Computed values

PBEsol on r2SCAN+rVV10 geometries run on MFM capacitor at V = 0 (film: Pca21 HfO2 (001), both electrodes: W (110)), 8 cation planes thick, bcc W strained to fit the film, abrupt single-domain model, polarization counted from cubic fluorite, polarized from bottom to top, with one O moved from the film's outermost layer into the electrode at the top interface, one per 79 Å², neutral cell (remark: the same calculation in r2SCAN+rVV10 missed its lab check) finished: O transfer energy from the film into the electrode = 3.10 eV
LDA on r2SCAN+rVV10 geometries run on MFM capacitor at V = 0 (film: Pca21 Hf0.5Zr0.5O2 (001), both electrodes: Ta (110)), 8 cation planes thick, ordered alloy, bcc Ta strained to fit the film, abrupt single-domain model, polarization counted from cubic fluorite, polarized from bottom to top, with one O moved from the film's outermost layer into the electrode at the top interface, one per 79 Å², neutral cell (remark: the same calculation in r2SCAN+rVV10 missed its lab check) finished: O transfer energy from the film into the electrode = 0.70 eV
r2SCAN+rVV10 run on a shorted capacitor of polar (Pca21) ZrO2 (001) between Ti-ended TiN(111) electrodes, 8 cation planes thick, rock-salt TiN strained to fit the film, abrupt single-domain model, polarization counted from cubic fluorite, polarized from bottom to top, with one O moved from the film's outermost layer into the electrode at the bottom interface, one per 80 Å², neutral cell (remark: this method missed its lab check; an electrode reconstructed; the defect may be spread over several sites) finished: O transfer energy from the film into the electrode = 0.51 eV
r2SCAN+rVV10 run on MFM capacitor at V = 0 (film: Pca21 Hf0.5Zr0.5O2 (001), both electrodes: Cr (110)), 8 cation planes thick, ordered alloy, bcc Cr strained to fit the film, abrupt single-domain model, polarization counted from cubic fluorite, polarized from bottom to top, with one O moved from the film's outermost layer into the electrode at the top interface, one per 79 Å², neutral cell (remark: this method missed its lab check; the electrode is strained by up to 5.4%) finished: O transfer energy from the film into the electrode = 2.96 eV
r2SCAN+rVV10 run on MFM capacitor at V = 0 (film: Pca21 Hf0.5Zr0.5O2 (001), both electrodes: V (110)), 8 cation planes thick, ordered alloy, bcc V strained to fit the film, abrupt single-domain model, polarization counted from cubic fluorite, polarized from bottom to top, with one O moved from the film's outermost layer into the electrode at the top interface, one per 79 Å², neutral cell (remark: this method missed its lab check) finished: O transfer energy from the film into the electrode = 0.44 eV